Relaxed structures from a DFT study of interstitial O near the interface of HfO2/SiO2 on Si(110)

They can include metastable forms and reference structures, such as a clean host or a free molecule. Learned potentials proposed many of the starting structures, and made any amorphous part.

A periodic cell (H4Hf34O131Si122), relaxed in HSE06:
291
Lattice="10.8885 0 0 0 11.549 0 -0.6497 0.8591 35.8661" pbc="T T T"
Si 2.396 5.829 0.2
Si 8.015 6.001 0.27
Si 1.175 7.889 0.323
Si 6.7 7.97 0.27
Si 2.534 9.849 0.252
Si 6.764 3.958 0.359
Si 7.896 10.029 0.359
Si 6.495 0.374 0.537
Si 8.101 2.042 0.536
Si 2.589 2.121 0.483
Si 1.227 0.214 0.567
Si 1.105 3.921 0.567
Si 3.925 5.952 2.097
Si 5.3 7.898 2.192
Si 3.883 9.79 2.224
Si 5.354 4.06 2.282
Si 9.333 5.971 2.266
Si 10.718 7.907 2.284
Si 9.323 9.843 2.281
Si 5.175 0.196 2.41
Si 9.431 2.089 2.436
Si 3.932 2.171 2.388
Si 10.759 0.161 2.457
Si 10.685 4.046 2.464
Si 2.586 5.979 4.121
Si 6.635 0.175 4.248
Si 6.658 4.065 4.232
Si 8.004 5.989 4.204
Si 1.185 7.884 4.209
Si 6.612 7.884 4.167
Si 2.563 9.786 4.198
Si 7.989 9.798 4.219
Si 1.244 0.178 4.307
Si 7.977 2.11 4.269
Si 2.537 2.151 4.273
Si 1.202 4.082 4.317
Si 5.273 0.192 6.149
Si 5.28 4.057 6.136
Si 3.909 5.973 6.098
Si 9.355 5.982 6.134
Si 5.275 7.884 6.1
Si 10.736 7.887 6.149
Si 3.93 9.806 6.126
Si 9.356 9.803 6.147
Si 10.717 0.186 6.161
Si 3.93 2.13 6.158
Si 9.363 2.123 6.183
Si 10.716 4.062 6.225
Si 7.983 5.98 8.038
Si 6.605 7.885 8.03
Si 1.223 11.738 8.028
Si 6.627 0.199 8.065
Si 2.569 2.127 8.074
Si 7.995 2.126 8.107
Si 1.205 4.045 8.142
Si 6.633 4.047 8.06
Si 2.574 5.959 8.068
Si 1.224 7.897 8.059
Si 2.579 9.817 8.062
Si 7.97 9.805 8.063
Si 9.41 5.993 9.898
Si 10.694 11.726 9.864
Si 3.888 2.135 10.022
Si 9.4 2.12 10.012
Si 5.302 4.025 10.001
Si 3.91 5.929 10.03
Si -0.143 7.915 9.963
Si 5.241 7.883 9.95
Si 3.904 9.823 10.027
Si 9.349 9.814 9.97
Si 5.261 11.75 9.974
Si -0.166 4.069 10.069
Si 1.117 11.734 11.749
Si 2.364 2.17 11.85
Si 6.851 4.019 11.796
Si 8.082 5.994 11.787
Si 6.699 7.875 11.774
Si 6.662 11.765 11.845
Si 1.237 7.865 11.87
Si 8.027 9.821 11.928
Si 8.099 2.053 11.973
Si 2.541 5.939 11.985
Si 2.51 9.842 11.961
Si 1.024 4.07 12.124
Si 5.37 4.1 13.522
Si 5.146 0.431 13.595
Si 3.835 2.344 13.594
Si 5.379 8.007 13.671
Si 4.089 9.918 13.732
Si -0.142 11.715 13.693
Si 4.07 6.004 13.795
Si 9.273 5.995 13.79
Si -0.087 7.782 13.774
Si 9.482 9.69 13.827
Si 9.211 1.899 14.103
Si 10.432 3.991 14.138
O 1.218 11.87 14.665
H 5.869 0.672 14.844
H 8.282 6.207 14.882
O 6.347 8.347 14.952
O 3.294 2.784 15.121
O 5.634 3.958 15.189
O 0.82 7.798 15.178
O 3.511 5.475 15.284
O 8.741 9.341 15.264
O 8.239 1.482 15.395
O 3.844 9.7 15.357
O 0.228 4.227 15.647
Si 4.112 4.033 15.839
Si 7.267 9.239 15.926
O 6.848 10.8 16.112
Si 1.246 11.534 16.232
O 0.424 10.15 16.363
Si 7.62 0.593 16.626
Si 0.911 8.62 16.555
Si 3.433 9.902 16.883
O 2.691 11.344 16.913
O 0.509 1.142 17.019
Si -0.146 4.497 17.184
O 2.404 8.675 17.175
O 9.384 5.375 17.349
O 7.184 8.5 17.343
O 4.053 3.921 17.427
O 6.542 1.426 17.529
O 8.794 11.66 17.634
O -0.062 8.032 17.672
O 10.419 3.162 18.026
O 1.039 5.259 17.98
O 4.511 9.915 18.088
Si 0.485 1.932 18.4
O 7.047 5.9 18.642
Si 8.635 5.761 18.704
O 1.94 2.32 19.008
Si 6.524 1.815 19.11
O 8.981 7.336 19.153
Hf 6.855 7.952 19.173
Si 10.48 8.007 19.226
O 7.309 3.182 19.342
Hf 3.661 3.721 19.345
Hf 9.131 11.144 19.488
O -0.098 1.021 19.641
Si 1.241 5.543 19.584
O 4.778 7.923 19.669
Si 4.229 9.498 19.651
O 5.02 2.066 19.756
O 2.825 5.567 19.811
O 7.728 9.636 19.872
O 7.28 0.629 19.967
O 0.586 6.986 19.973
O 10.384 9.446 19.958
O 8.99 4.998 20.086
O 2.746 9.826 20.14
O 0.567 4.375 20.465
O 5.018 4.8 20.506
Hf 6.993 4.565 20.726
O 5.251 10.147 20.715
O 6.699 6.739 21.012
Hf 1.623 1.469 21.073
O 3.011 2.955 21.13
Hf 4.498 6.662 21.427
O 9.048 11.3 21.526
Hf 6.924 10.78 21.593
O 3.183 12.044 21.815
Hf 10.096 4.667 21.919
Hf 4.594 2.116 21.998
O 3.097 7.983 22.015
O 0.733 11.211 21.987
O 6.394 3.074 22.065
O 9.552 7.469 22.1
Hf 10.005 9.448 22.223
Hf 2.501 10.01 22.154
O 8.079 5.045 22.517
O 7.801 9.23 22.59
O 5.665 12.01 22.631
O 9.45 2.89 22.7
O 1.021 2.169 22.822
O 3.4 5.594 22.792
Hf 7.735 7.146 22.798
O 0.958 8.796 22.938
O 0.519 5.56 22.977
O 5.609 7.419 23.114
Hf 10.149 0.892 23.235
Hf 1.787 6.986 23.437
O 3.75 2.918 23.726
Hf 7.58 2.906 23.753
O 3.795 10.017 23.781
O 8.239 0.983 23.88
O 9.81 10.5 23.889
O 5.963 4.703 24.459
Hf 4.001 4.872 24.547
O 6.297 10.12 24.639
Hf 4.989 11.671 24.586
Hf 1.926 2.31 24.744
O 8.314 6.741 24.74
Hf 4.889 8.489 24.657
O 6.046 1.883 24.79
O 3.334 7.122 24.823
O 0.206 1.164 25.006
O 3.152 0.781 25.262
O 2.095 4.289 25.295
O 0.705 6.804 25.339
Hf 8.3 10.526 25.399
O 7.935 3.527 25.65
Hf 7.138 5.453 26.012
O 5.855 7.092 26.027
O 9.746 9.197 25.999
Hf 9.803 7.314 26.071
O 8.904 12.012 26.46
O 4.538 9.248 26.648
O 5.294 11.823 26.65
Hf 6.412 2.363 26.741
O 3.883 5.455 26.678
Hf 1.755 5.715 26.83
O 1.614 2.039 26.881
Hf -0.091 12.074 27.039
O 7.397 9.828 27.055
O 4.39 2.577 27.214
O 8.6 6.128 27.303
Hf 3.27 0.792 27.41
O 6.211 4.303 27.406
O 1.72 10.836 27.376
Hf 4.49 7.358 27.528
O 0.153 4.651 27.56
O 2.471 7.588 27.649
O -0.081 7.351 27.908
Hf 5.784 10.209 27.949
Hf 1.055 9.035 28.212
Hf 4.393 4.217 28.443
O 6.821 1.709 28.525
O -0.417 1.752 28.477
O 2.45 4.565 28.482
O 10.347 10.445 28.465
Hf 1.051 3.035 28.684
Hf 9.789 5.641 28.947
O 5.504 8.488 28.963
O 4.303 11.431 29.015
O 4.854 6.079 29.088
O 2.632 1.813 29.263
O 7.987 11.308 29.603
O 8.278 4.622 29.732
Si 9.44 10.62 29.806
Si 7.296 1.184 29.96
O 0.197 4.301 30.131
O 1.42 8.921 30.098
O 4.653 3.3 30.332
O 9.062 9.159 30.281
Hf 4.094 1.132 30.59
O 8.342 2.189 30.641
O 9.88 6.774 30.573
Hf 5.444 7.231 30.722
O 6.021 0.929 30.906
O 3.731 8.552 30.945
O 10.326 11.44 30.873
O 7.34 7.303 31.035
Si 8.172 3.743 31.072
Si 8.846 7.845 31.165
Si 2.155 8.482 31.457
O 0.39 2.272 31.642
Si 0.045 3.86 31.698
Si 5.182 4.048 31.724
O 4.832 5.596 31.734
O 6.781 3.899 31.863
O 1.807 7.001 31.948
O 4.705 8.59 32.04
Si -0.275 0.86 32.118
O 9.389 4.083 32.11
O 3.254 11.761 32.11
O 1.104 4.613 32.661
O 9.079 8.306 32.7
O 1.97 9.483 32.675
O 4.429 3.105 32.833
O 9.25 1.092 32.945
Si 2.253 11.014 33.129
O 0.816 11.732 33.08
Si 1.284 6.136 33.208
O -0.184 6.57 33.688
Si 9.59 7.659 34.067
Si 8.961 1.14 34.523
Si 4.357 3.057 34.46
O 2.265 6.358 34.494
O 2.715 10.93 34.689
O 8.392 6.913 34.849
O 8.15 2.481 34.948
O 2.815 3.063 34.945
H 5.152 8.808 34.945
O 8.185 11.321 34.931
O 5.037 1.69 35.016
O 5.117 4.404 34.966
O -0.614 8.802 34.984
O -0.498 1.248 35.226
H -0.488 4.609 35.294

A periodic cell (H4Hf34O131Si122, charge -2), relaxed in HSE06:
291
Lattice="10.8885 0 0 0 11.549 0 -0.6497 0.8591 35.8661" pbc="T T T"
Si 2.362 5.906 0.174
Si 8.008 6.04 0.307
Si 1.116 7.953 0.342
Si 6.695 8.021 0.29
Si 6.726 4.016 0.399
Si 2.462 9.917 0.374
Si 7.868 10.098 0.373
Si 2.577 2.189 0.477
Si 6.46 0.438 0.553
Si 8.068 2.105 0.591
Si 1.085 3.988 0.551
Si 1.194 0.296 0.66
Si 3.879 6.013 2.109
Si 5.279 7.946 2.216
Si 5.317 4.126 2.321
Si 9.304 6.021 2.316
Si 10.681 7.959 2.319
Si 3.853 9.834 2.3
Si 9.293 9.903 2.309
Si 5.139 0.25 2.434
Si 3.902 2.231 2.404
Si 10.711 0.234 2.526
Si 9.396 2.162 2.49
Si 10.676 4.103 2.47
Si 2.561 6.032 4.145
Si 7.976 6.035 4.249
Si 1.151 7.932 4.243
Si 6.585 7.931 4.195
Si 7.957 9.851 4.245
Si 6.601 0.228 4.273
Si 2.511 2.202 4.294
Si 7.938 2.169 4.313
Si 1.178 4.133 4.336
Si 6.617 4.121 4.274
Si 2.535 9.832 4.262
Si 1.218 0.228 4.356
Si 3.876 6.019 6.127
Si 5.248 7.928 6.13
Si 5.245 0.236 6.182
Si 10.688 0.23 6.203
Si 3.9 2.174 6.183
Si 9.333 2.167 6.218
Si 5.247 4.104 6.176
Si 10.691 4.104 6.247
Si 9.328 6.024 6.174
Si 10.706 7.931 6.183
Si 3.902 9.849 6.182
Si 9.325 9.848 6.176
Si 1.193 0.225 8.069
Si 6.598 0.235 8.1
Si 2.542 2.162 8.099
Si 7.969 2.161 8.143
Si 6.606 4.084 8.095
Si 2.544 5.999 8.095
Si 7.957 6.017 8.075
Si 1.193 7.937 8.095
Si 6.578 7.922 8.058
Si 7.943 9.842 8.096
Si 2.552 9.854 8.116
Si 1.178 4.081 8.166
Si 9.383 6.025 9.934
Si 10.668 11.751 9.906
Si 9.373 2.146 10.047
Si 3.863 2.163 10.044
Si 5.276 4.054 10.033
Si -0.17 7.949 10.001
Si 5.218 7.915 9.979
Si 9.316 9.844 10.009
Si 5.238 11.777 10.016
Si 10.692 4.098 10.091
Si 3.886 5.959 10.053
Si 3.879 9.852 10.079
Si 6.822 4.043 11.828
Si 8.052 6.019 11.82
Si 6.673 7.905 11.803
Si 1.1 11.745 11.784
Si 2.332 2.19 11.859
Si 1.219 7.891 11.902
Si 6.633 11.787 11.896
Si 8.071 2.076 12.005
Si 2.511 5.959 11.998
Si 8.01 9.847 11.979
Si 2.505 9.863 12.029
Si 0.994 4.09 12.14
Si 5.331 4.117 13.543
Si 3.794 2.362 13.604
Si 5.117 0.46 13.652
Si 5.359 8.014 13.705
Si -0.148 11.742 13.732
Si 4.034 6.024 13.805
Si 9.249 6.002 13.816
Si -0.102 7.78 13.803
Si 4.083 9.936 13.824
Si 9.482 9.698 13.879
Si 9.187 1.907 14.126
Si 10.412 3.999 14.157
O 1.216 0.413 14.691
H 5.821 0.779 14.895
H 8.262 6.213 14.909
O 6.358 8.286 14.972
O 3.24 2.812 15.118
O 5.579 3.978 15.208
O 0.803 7.754 15.206
O 3.463 5.499 15.286
O 8.742 9.296 15.3
O 8.218 1.464 15.4
O 3.86 9.704 15.448
O 0.237 4.231 15.644
Si 4.052 4.056 15.853
Si 7.258 9.199 15.955
O 6.83 10.764 16.04
O 0.441 10.149 16.244
Si 1.23 11.555 16.248
Si 7.578 0.55 16.614
Si 0.878 8.63 16.556
Si 3.403 9.902 16.972
O 2.657 11.346 16.962
O 0.424 1.092 17.059
Si -0.145 4.512 17.184
O 2.354 8.678 17.211
O 9.396 5.407 17.313
O 3.967 3.939 17.429
O 7.15 8.498 17.379
O 6.453 1.366 17.461
O -0.167 8.148 17.655
O 8.718 11.622 17.65
O 10.385 3.175 18.003
O 1.046 5.29 17.956
O 4.469 9.899 18.183
Si 0.385 1.911 18.431
O 7.031 5.875 18.575
Si 8.618 5.743 18.674
Si 6.441 1.771 19.043
O 1.843 2.297 19.017
O 7.229 3.141 19.229
O 8.955 7.312 19.158
Hf 6.821 7.889 19.219
Si 10.414 8.053 19.218
Hf 3.562 3.746 19.358
O 4.921 2.052 19.642
Si 1.239 5.634 19.556
Hf 8.927 11.146 19.563
O -0.216 1.017 19.67
O 4.79 7.867 19.73
Si 4.22 9.423 19.748
O 2.813 5.61 19.817
O 7.137 0.6 19.945
O 0.615 7.094 19.894
O 7.597 9.61 19.91
O 8.96 4.945 20.024
O 10.257 9.444 20.019
O 2.704 9.654 20.177
O 0.534 4.504 20.439
O 4.975 4.745 20.487
Hf 6.98 4.501 20.652
O 5.178 10.074 20.875
O 6.698 6.619 21.002
Hf 1.555 1.406 21.067
O 2.926 2.932 21.119
Hf 4.542 6.57 21.562
O 8.895 11.3 21.594
O 3.147 11.956 21.603
Hf 4.588 2.012 21.797
Hf 10.16 4.899 21.943
Hf 6.868 10.592 21.851
O 6.351 3.063 21.993
O 0.671 11.092 21.99
O 9.634 7.129 22.095
O 3.123 7.876 22.127
Hf 2.493 9.951 22.174
Hf 10.036 9.353 22.257
O 7.976 8.965 22.434
O 8.083 4.96 22.465
O 5.704 0.553 22.601
O 9.528 2.958 22.642
O 1.028 2.006 22.867
Hf 7.753 6.995 22.863
O 0.756 5.479 23.01
O 5.687 7.499 23.039
O 0.951 8.705 23.015
O 3.686 5.496 23.114
Hf 10.06 0.912 23.243
O 3.786 2.509 23.639
Hf 1.889 6.959 23.631
Hf 7.651 3.139 23.657
O 3.857 10.158 23.665
O 9.609 10.483 23.831
O 8.223 1.161 24.021
O 6.473 10.241 24.117
O 6.242 4.841 24.291
Hf 4.909 8.627 24.53
Hf 4.321 4.313 24.603
Hf 5.147 11.938 24.559
Hf 1.92 2.092 24.777
O 6.009 2.29 24.831
O 8.472 6.819 24.758
O 0.165 0.985 25.014
O 3.325 7.525 24.971
O 2.195 4.049 25.216
O 3.276 0.644 25.366
O 0.695 6.754 25.438
Hf 8.248 10.656 25.438
O 8.253 3.624 25.529
O 5.949 7.099 25.897
Hf 7.256 5.502 26.02
O 9.974 9.476 26.052
Hf 9.851 7.548 26.172
O 6.275 11.731 26.244
O 3.997 5.331 26.397
O 4.688 9.368 26.452
O 8.799 0.677 26.595
Hf 7.112 2.143 26.617
Hf 1.866 5.487 26.756
O 7.524 9.446 26.804
O 1.523 1.954 26.884
O 4.37 2.389 27.094
Hf -0.088 11.995 27.118
O 6.378 4.109 27.163
O 8.664 6.189 27.318
Hf 4.464 7.304 27.263
O 1.7 10.802 27.405
Hf 3.209 0.766 27.477
O 0.251 4.654 27.632
O 2.452 7.395 27.611
Hf 5.962 10.098 27.801
O -0.197 7.492 28.026
Hf 4.652 3.956 28.311
O 2.648 4.308 28.298
Hf 1.131 8.993 28.304
O -0.376 1.732 28.536
O 6.774 1.877 28.542
O -0.51 10.455 28.574
O 4.604 11.425 28.562
O 5.422 8.442 28.746
Hf 1.117 2.987 28.77
O 4.969 5.983 28.756
Hf 9.838 5.692 28.972
O 2.595 1.588 29.324
O 7.978 11.348 29.439
O 8.367 4.538 29.672
Si 7.17 1.16 29.927
Si 9.421 10.691 29.86
O 0.304 4.353 30.143
O 1.503 8.765 30.114
O 4.806 3.298 30.219
O 9.013 9.273 30.428
Hf 5.36 7.113 30.462
O 9.721 6.798 30.612
O 3.185 10.369 30.627
Hf 3.929 12.089 30.629
O 8.207 2.125 30.705
O 5.931 12.235 30.823
O 10.245 11.571 30.929
Si 8.188 3.71 31.047
O 7.196 7.467 31.002
Si 8.722 7.903 31.203
O 4.09 8.229 31.3
Si 2.591 8.87 31.391
Si 5.214 4.028 31.619
O 4.81 5.56 31.568
O 0.454 2.357 31.717
Si 0.11 3.961 31.721
O 6.824 3.983 31.853
O 1.894 7.345 32.028
O 9.423 4.085 32.064
Si -0.249 0.948 32.174
O 3.31 12.192 32.538
O 1.12 4.826 32.634
O 4.483 3.226 32.84
O 8.927 8.281 32.773
O 2.256 9.646 32.812
O 9.28 1.228 33.011
Si 1.365 6.386 33.139
O 0.788 11.746 33.135
Si 2.31 11.181 33.275
O -0.117 6.712 33.747
Si 9.578 7.703 34.101
Si 4.347 3.125 34.43
O 2.295 6.455 34.526
Si 8.952 1.226 34.568
O 2.667 11.09 34.883
O 5.039 1.774 35.037
O 8.143 2.562 35.02
O 2.806 3.105 34.953
O 5.068 4.467 35.036
O 8.445 6.899 34.95
H 5.133 8.855 34.977
O 10.186 8.893 35.038
O 8.151 11.41 34.955
O -0.531 1.292 35.323
H -0.531 4.656 35.304

A periodic cell (H4Hf34O131Si122, charge -1, net moment 1 μB), relaxed in HSE06:
291
Lattice="10.8885 0 0 0 11.549 0 -0.6497 0.8591 35.8661" pbc="T T T"
Si 2.367 5.895 0.162
Si 8.01 6.028 0.303
Si 1.102 7.956 0.336
Si 6.682 8.012 0.278
Si 6.714 4.008 0.395
Si 2.477 9.911 0.362
Si 7.862 10.088 0.361
Si 6.445 0.435 0.54
Si 2.578 2.185 0.459
Si 1.064 3.984 0.536
Si 8.068 2.092 0.578
Si 1.18 0.293 0.656
Si 3.869 6.011 2.106
Si 5.278 7.935 2.208
Si 5.317 4.117 2.32
Si 9.295 6.021 2.316
Si 10.682 7.951 2.32
Si 3.842 9.834 2.302
Si 9.282 9.901 2.301
Si 5.138 0.243 2.428
Si 3.889 2.232 2.394
Si 10.712 0.221 2.528
Si 9.388 2.159 2.483
Si 10.679 4.093 2.467
Si 2.56 6.027 4.144
Si 7.974 6.027 4.25
Si 1.144 7.93 4.246
Si 6.577 7.933 4.191
Si 7.953 9.846 4.242
Si 6.593 0.229 4.271
Si 2.51 2.193 4.291
Si 7.938 2.161 4.311
Si 1.174 4.133 4.336
Si 6.611 4.119 4.274
Si 2.531 9.824 4.265
Si 1.21 0.227 4.361
Si 3.872 6.018 6.128
Si 5.246 7.921 6.13
Si 5.243 0.231 6.185
Si 10.683 0.225 6.208
Si 3.893 2.173 6.184
Si 9.327 2.167 6.221
Si 5.246 4.097 6.179
Si 10.689 4.099 6.247
Si 9.322 6.025 6.176
Si 10.702 7.927 6.186
Si 3.897 9.849 6.186
Si 9.317 9.848 6.176
Si 1.187 0.226 8.073
Si 6.594 0.235 8.104
Si 2.537 2.158 8.101
Si 7.966 2.157 8.146
Si 6.601 4.084 8.099
Si 2.541 5.996 8.097
Si 7.956 6.011 8.079
Si 1.188 7.937 8.097
Si 6.574 7.922 8.06
Si 7.94 9.837 8.098
Si 2.549 9.85 8.121
Si 1.171 4.083 8.169
Si 9.379 6.027 9.94
Si 10.663 11.746 9.911
Si 3.857 2.164 10.047
Si 5.271 4.053 10.036
Si -0.17 7.947 10.007
Si 5.215 7.912 9.981
Si 9.309 9.844 10.013
Si 5.234 11.775 10.02
Si 9.367 2.147 10.054
Si 10.69 4.094 10.099
Si 3.879 5.961 10.056
Si 3.874 9.853 10.085
Si 6.817 4.047 11.829
Si 8.05 6.019 11.826
Si 6.67 7.908 11.803
Si 1.094 11.745 11.789
Si 2.325 2.187 11.858
Si 1.215 7.892 11.909
Si 6.628 11.788 11.901
Si 8.066 2.076 12.011
Si 2.508 5.956 12.003
Si 8.011 9.846 11.987
Si 2.505 9.86 12.037
Si 0.988 4.091 12.149
Si 5.327 4.116 13.545
Si 3.786 2.365 13.604
Si 5.113 0.462 13.659
Si 5.361 8.013 13.71
Si -0.148 11.749 13.739
Si 4.029 6.028 13.811
Si 9.243 6.004 13.823
Si -0.103 7.777 13.815
Si 4.083 9.937 13.837
Si 9.485 9.702 13.891
Si 9.179 1.909 14.134
Si 10.408 4 14.168
O 1.215 0.436 14.687
H 5.812 0.803 14.9
H 8.252 6.211 14.911
O 6.37 8.287 14.961
O 3.234 2.816 15.112
O 5.573 3.98 15.204
O 0.805 7.744 15.209
O 3.459 5.499 15.284
O 8.745 9.294 15.303
O 8.209 1.465 15.397
O 3.866 9.69 15.453
O 0.238 4.235 15.643
Si 4.047 4.055 15.86
Si 7.258 9.201 15.961
O 6.828 10.767 16.02
O 0.456 10.147 16.206
Si 1.235 11.559 16.243
Si 7.572 0.547 16.618
Si 0.878 8.631 16.557
O 2.665 11.348 16.946
Si 3.405 9.902 16.979
O 0.42 1.08 17.063
Si -0.144 4.515 17.189
O 2.352 8.68 17.213
O 9.396 5.409 17.308
O 3.962 3.936 17.429
O 7.143 8.501 17.378
O 6.445 1.364 17.455
O 8.715 11.614 17.643
O -0.177 8.171 17.651
O 10.386 3.172 17.994
O 1.048 5.295 17.951
O 4.47 9.903 18.186
Si 0.383 1.908 18.434
O 7.03 5.88 18.565
Si 8.615 5.744 18.67
Si 6.434 1.774 19.04
O 1.841 2.293 19.015
O 7.221 3.146 19.217
O 8.956 7.312 19.154
Hf 6.819 7.887 19.227
Si 10.41 8.061 19.217
Hf 3.558 3.748 19.367
O 4.916 2.052 19.639
Si 1.241 5.644 19.553
Hf 8.919 11.149 19.567
O -0.222 1.017 19.669
O 4.789 7.869 19.728
O 2.815 5.616 19.814
Si 4.221 9.425 19.754
O 7.135 0.604 19.937
O 0.622 7.106 19.881
O 7.594 9.61 19.91
O 8.957 4.942 20.018
O 10.253 9.448 20.02
O 2.703 9.657 20.176
O 0.533 4.515 20.432
O 4.974 4.744 20.487
Hf 6.98 4.498 20.65
O 5.178 10.073 20.881
O 6.699 6.618 20.997
Hf 1.553 1.402 21.069
O 2.924 2.932 21.119
Hf 4.541 6.571 21.562
O 8.889 11.301 21.595
O 3.146 11.955 21.604
Hf 4.588 2.01 21.797
Hf 10.16 4.9 21.941
Hf 6.868 10.588 21.861
O 6.352 3.06 21.989
O 0.669 11.093 21.989
O 9.635 7.122 22.089
O 3.125 7.879 22.13
Hf 2.493 9.951 22.175
Hf 10.037 9.354 22.258
O 7.979 8.961 22.434
O 8.084 4.958 22.462
O 5.705 0.553 22.602
O 9.527 2.956 22.641
O 1.028 2.007 22.867
Hf 7.755 6.992 22.863
O 0.758 5.478 23.009
O 5.689 7.499 23.036
O 0.951 8.705 23.015
O 3.686 5.496 23.11
Hf 10.06 0.913 23.245
O 3.786 2.511 23.637
Hf 1.887 6.959 23.631
Hf 7.651 3.138 23.656
O 3.856 10.159 23.666
O 9.609 10.482 23.832
O 8.223 1.159 24.027
O 6.474 10.239 24.116
O 6.245 4.843 24.289
Hf 4.907 8.625 24.524
Hf 4.323 4.315 24.598
Hf 5.148 11.938 24.559
Hf 1.922 2.093 24.774
O 6.008 2.292 24.831
O 8.475 6.823 24.758
O 0.168 0.985 25.015
O 3.327 7.518 24.973
O 2.198 4.051 25.216
O 3.278 0.648 25.367
O 0.694 6.757 25.439
Hf 8.251 10.657 25.439
O 8.254 3.625 25.528
O 5.951 7.101 25.896
Hf 7.259 5.503 26.017
O 9.98 9.485 26.057
Hf 9.852 7.555 26.173
O 6.274 11.731 26.245
O 4.003 5.328 26.4
O 4.686 9.371 26.447
O 8.802 0.676 26.597
Hf 7.113 2.145 26.618
Hf 1.868 5.488 26.752
O 7.527 9.447 26.808
O 1.529 1.954 26.884
O 4.383 2.386 27.1
Hf -0.085 11.991 27.116
O 6.385 4.111 27.167
O 8.666 6.192 27.319
Hf 4.465 7.305 27.258
O 1.708 10.8 27.406
Hf 3.213 0.767 27.476
O 0.251 4.655 27.631
O 2.453 7.395 27.609
Hf 5.958 10.102 27.791
O -0.196 7.495 28.03
Hf 4.653 3.964 28.301
O 2.649 4.311 28.295
Hf 1.141 8.992 28.302
O -0.369 1.726 28.538
O 6.794 1.87 28.544
O -0.499 10.452 28.578
O 4.606 11.428 28.573
O 5.413 8.45 28.744
Hf 1.121 2.986 28.761
O 4.97 5.99 28.757
Hf 9.842 5.695 28.964
O 2.602 1.594 29.327
O 7.999 11.349 29.462
O 8.372 4.545 29.677
Si 7.188 1.163 29.932
Si 9.443 10.694 29.868
O 0.31 4.351 30.143
O 1.527 8.774 30.113
O 4.815 3.305 30.213
Hf 5.364 7.126 30.453
O 9.046 9.28 30.456
O 9.734 6.793 30.618
Hf 3.946 12.105 30.622
O 8.224 2.13 30.713
O 3.196 10.387 30.652
O 5.945 12.248 30.831
O 10.28 11.571 30.933
Si 8.197 3.716 31.049
O 7.205 7.476 30.985
Si 8.732 7.899 31.196
O 4.1 8.236 31.315
Si 2.607 8.889 31.392
Si 5.226 4.038 31.606
O 4.825 5.57 31.57
O 0.468 2.365 31.737
Si 0.115 3.966 31.718
O 6.832 3.982 31.86
O 1.896 7.361 32.039
O 9.431 4.09 32.072
Si -0.229 0.952 32.174
O 3.326 12.213 32.548
O 1.124 4.832 32.639
O 4.485 3.235 32.829
O 8.92 8.257 32.779
O 2.268 9.656 32.826
O 9.29 1.221 33.006
Si 1.374 6.389 33.133
O 0.8 11.76 33.157
Si 2.326 11.196 33.267
O -0.096 6.715 33.781
Si 9.579 7.691 34.099
Si 4.342 3.12 34.407
Si 8.94 1.216 34.55
O 2.312 6.45 34.528
O 2.8 3.103 34.94
O 2.683 11.104 34.889
O 8.123 11.408 34.937
O 5.028 1.77 35.03
O 8.139 2.557 35.011
O 5.059 4.455 35.039
O 8.453 6.883 34.961
H 5.121 8.835 34.965
O 10.168 8.89 35.046
O -0.56 1.26 35.34
H -0.552 4.63 35.294
